compound & symmetry & theory & remark & ΔH$_{mix}$ relative to Ga$_3$AlN$_3$As (Pm) and B$_3$AlN$_3$As (Pm) [meV/atom] \\
\hline
Ga$_2$BAlN$_3$As & #6 & LDA & doubtful: the cell and its end members may not have kept one structure & -101.0 \\